DFT results

TiAg2MgS4 [I-42m] / vdW-DF2 / electron effective mass m*: 1.33 m0
Ba2La2O5 [C2/m] / HSE06 / electron effective mass m*: 0.76 m0
Al2InNP2 [I-4m2] / r2SCAN / electron effective mass m*: 0.13 m0
AlIn3S6 [R3] / HSE12s+SOC / electron effective mass m*: 0.14 m0
Ba4NaCuO6 [C2/m] / PBEsol (remark: doubtful) / electron effective mass m*: 3.98 m0
Cd2Cs2SSe2 [C2/m] / PBEsol / electron effective mass m*: 0.22 m0
CdCu2GeS2Se2 [Fmm2] / SCAN+rVV10 / electron effective mass m*: 0.08 m0
Zn2Rb2OSe2 [C2/m] / r2SCAN / electron effective mass m*: 0.24 m0
CdPb3Te4 [C2/m] / mBJ / electron effective mass m*: 0.19 m0
HSbS2 [C2/m] / mBJ / electron effective mass m*: 0.49 m0
HfBa2Se4 [I4/mmm] / OFR2 / electron effective mass m*: 0.22 m0
Li3NaCs2F6 [C2] / r2SCAN / electron effective mass m*: 0.54 m0
Al2Ga3InSb6 [Pmm2] / TASK (remark: doubtful) / electron effective mass m*: 0.14 m0
RbGeP [R3m] / r2SCAN / electron effective mass m*: 0.35 m0
MgCd3Te2SSe [Pm] / LDA / electron effective mass m*: 0.10 m0
AgYSrSeTe2 [Cmcm] / r²SCAN+D3(BJ)-ATM / electron effective mass m*: 0.55 m0
HgCd5Te6 [P3m1] / r2SCAN / electron effective mass m*: 0.07 m0
SnAg2SeSTe [Cc] / mBJ / electron effective mass m*: 0.15 m0
SrPb2S3 [P-3m1] / LDA / electron effective mass m*: 0.22 m0
half-Heusler PbPtZr / LDA / electron effective mass m*: 0.78 m0
PdFr2H6 [Fm-3m] / PBEsol / electron effective mass m*: 1.19 m0
Cd3MgSeTe3 [P3m1] / HSEsol / electron effective mass m*: 0.14 m0
ZrSiC2 [P3m1] / SCAN+rVV10 (remark: doubtful) / electron effective mass m*: 0.26 m0
BNbO4 [F-43m] / PBEsol (remark: doubtful) / electron effective mass m*: 2.59 m0
AgLi5H4At2 [C222] / r²SCAN+D3(BJ)-ATM / electron effective mass m*: 0.67 m0
YCsSeTe [R3m] / PBEsol / electron effective mass m*: 0.48 m0
Au2AlGaS4 [I-4] / OFR2 / electron effective mass m*: 0.11 m0
KAgZnSeS [P-1] / PBEsol (remark: doubtful: it relaxed to a cell whose proportions differ from the given one's by over 8%) / electron effective mass m*: 0.29 m0
Ba2La2Ag2SeS5 [Cm] / MS1 / electron effective mass m*: 0.32 m0
AuSr2P [R3m] / PBEsol / electron effective mass m*: 0.36 m0
BaSrB2S5 [P1] / TASK (remark: doubtful) / electron effective mass m*: 1.94 m0
KRbCl2 [Fm-3m] / r2SCAN / electron effective mass m*: 0.39 m0